Calculated properties

[r2SCAN] barium hexafluorogermanate (R-3), (10-10) facet, terminated by F over F and F: surface energy = 0.38 J/m²